DFT-r2SCAN run on Cu3NiY4 (P4/mmm) finished: ρph(300 K) in the ab plane = 21.73 uOhm cm, c-axis electron-phonon resistivity at 300 K = 24.23 uOhm cm, total EPC strength λ = 0.447, electron mean free path at 300 K = 5.134 nm
DFT-r2SCAN run on Cs3F6Rh (R-3) finished: low-frequency dielectric constant = 6.8
GW (G0W0@r²SCAN) run on Al5N2P3 (Imm2) finished: computed Eg (direct) = 1.149 eV
DFT-PBEsol run on GeS5Sr4 (I4) finished: C13 = 16.47 GPa, C33 = 114.8 GPa, C44 = 17.89 GPa, Poisson's ratio (Voigt–Reuss–Hill average) = 0.259, longitudinal acoustic velocity (polycrystalline average) = 4.858 km s⁻¹, S-wave velocity of the polycrystalline material = 2.771 km s⁻¹
MACE-MPA-0 (machine-learned potential) run on CdCr4MnSe8 (F-43m) finished: lowest Γ-point phonon frequency excluding acoustic modes (imaginary reported as negative) = 74.55 cm^-1
DFT-HSE06 run on BiCo4Ga2Nb4Sb (I-4) finished: formation energy per atom = -0.20 eV/atom
DFT (LDA) run on NiSi4Ti (P4/mmm), +1.6% equibiaxial strain in (100) finished: density of states within about 0.2 eV of the Fermi energy = 0.366 states/eV per atom
PBEsol+D3 run on berndtite (tin disulfide) (P-3m1), [0001]–[11-20] shear strain: +1.2% finished: strain energy = 0.165 meV per atom, shear stress τ = 0.216 GPa